Q: What does optB86b-vdW on r2SCAN geometries give for platinum diffusing by the vacancy mechanism in Ni-Al compound Ni2Al3 (space group P-3m1) (Ni sublattice, paired with V_Ni, rich limits at the elemental references or the onset of spontaneous vacancy formation, other compounds not considered) (remark: the same calculation in r2SCAN missed its lab check; diffusion in real samples may be far faster)?
A: The Ea for diffusion, equilibrium cv, Ni-rich is 4.43 eV and the Ea for diffusion, equilibrium cv, Al-rich is 2.89 eV.

Task: estimate the r2SCAN result for In at the (10-13)[1-210] symmetric tilt grain boundary of hcp Ru (solute coverage of one atom per 0.67 nm²) (remark: only its sign was checked against measurements; the host has moments that may be an artifact).
Answer: free-surface minus interface segregation energy per solute atom (Rice-Wang, negative = embrittling), with the solute at its as-cleaved surface site -1.87 eV and change in work of separation per unit area (solute left in its as-cleaved position) -0.45 J/m^2